crystal, case, theory, remark, ΔEr for forming the adsorbed products from the non-interacting reactants [eV]
clean (0001) surface of cobalt, "reaction BuPO3H2 → C4H10O3P* + H* (by C-H scission; BuPO3H2 = butylphosphonic acid), 1.47 nm² cell", rev-vdW-DF2//r2SCAN+rVV10, not checked against measurements, -0.88